Calculated properties

Ag2SrZn (space group R3m) was studied in DFT-PBEsol, where its elastic Debye temperature equals 186.7 K.
Ti at the Zn position (Ti_Zn) in spinel Ga2O4Zn (25% Ti) was studied in DFT-r2SCAN (remark: doubtful: the moment doesn't fit the electron count, so bands are partly filled on this k-mesh), where its net spin moment of the cell equals 1.708 μB and its largest spin moment on one atom equals 1.246 μB.
Within GAM, the (001) AlIrMo surface (space group Imma) (11.2 Å film) is found to have a work function of 4.89 eV.
the (11-20) CMo2Si surface (space group P-6m2) (5.9 Å film) was studied in HISS, where its computed band gap equals 0.00 eV.
Within DFT-HSE06, a neutral P vacancy (site 4 of 6) in GaAl4BP6 (space group P1) (24-atom cell, from the pure elements) (remark: doubtful: it includes the strain energy of another functional's geometry) is found to have a defect formation energy of 3.86 eV.
Within DFT-r2SCAN, the (101) TiZn surface (space group P4/mmm) (18.0 Å film) is found to have a mean distance to the nearest neighbour of 2.736 Å, a distance between the film's outermost nuclei of 15.83 Å and a shortest distance between two atoms of 2.726 Å.
A neutral B-on-N antisite (B_N) (next to 1 B) in Al6BGaN8 (space group F-43m) (32-atom cell) was studied in DFT-r2SCAN, where its mean outward shift of the defect site's first shell of neighbours equals 0.133 Å and its largest shift of a host atom equals 0.140 Å.
Within DFT-HSE06, the (11-20) surface of Cs2NaFeH6 (space group P-3m1) (6.2 Å film) (remark: doubtful) is found to have a computed band gap of 2.31 eV.
Pb2Ta15O32 (space group R-3) was studied in DFT-PBEsol (remark: doubtful: the cell is unstable against strain in DFT), where its elastic constant C11 equals 214.3 GPa, its elastic constant C12 equals 58.49 GPa, its elastic constant C13 equals 74.92 GPa, its elastic constant C33 equals 154.8 GPa and its elastic constant C44 equals -118.0 GPa.
the (110) Co3Ir4Ru surface (space group P4/mmm) (5.6 Å film) was studied in N12 (remark: doubtful), where its work function equals 4.84 eV.
Within r2SCAN-L, a neutral Te-on-W antisite in NbWS3Te (space group Pm) (36-atom cell, from the pure elements) (remark: doubtful: it includes the strain energy of another functional's geometry) is found to have a defect formation energy of 4.00 eV.
the (001) Nb2O6Sc surface (space group P21/c) (11.3 Å film) was studied in DFT-HSE06, where its computed smallest direct gap equals 1.810 eV.
Within optPBE-vdW, the (11-20) KSbZn surface (space group P-6m2) (11.2 Å film) is found to have a computed smallest direct gap of 0.550 eV.
RhAl3 (space group P63/mmc) was studied in HISS, where its computed band gap equals 0.00 eV.
MgNi2P2 (space group I4/mmm) was studied in HISS, where its density of states within about 0.4 eV of the Fermi level equals 0.279 states/eV per atom.
the (001) scheelite-type F4LiSc surface (10.0 Å film) was studied in PET-MAD-S 1.6+D3(BJ) (machine-learned potential), where its surface energy equals 0.72 J/m².